- In4PAs2Sb (Amm2, orthorhombic): DFT (PBE) atomic volume 30.5 Å³ per atom
- AlBP2 (Pm, monoclinic), uniaxial strain ∥ [001]: +1%: CHGNet 0.3.0 (machine-learned potential) atomic volume 15.7 Å³ per atom
- GeZrO4 (P-4m2): HSE06@PBE calculated lowest direct band-gap energy E_dir 2.336 eV
- WSe3 (tungsten triselenide) (P-421m, tetragonal), -0.8% isotropic strain within the (001) plane: DFT (LDA) calculated VBM–CBM gap 0.00 eV
- ordered InP0.5As0.5 (P3m1, trigonal): GLLB-SC directionally averaged hole effective mass (harmonic mean) 0.113 m_e
- BaCaTi2O6 (P4/mmm, tetragonal), under 8 GPa pressure: DFT (r2SCAN) atomic volume 11.7 Å³ per atom
- Ag2AuSn (F-43m, cubic): PET-MAD-S 1.6 (machine-learned potential) elastic tensor component C11 68.01 GPa, elastic tensor component C12 88.95 GPa, elastic tensor component C44 27.19 GPa
- RbZn2AsS (I-4m2, tetragonal): DFT (PBE) atomic volume 27.8 Å³ per atom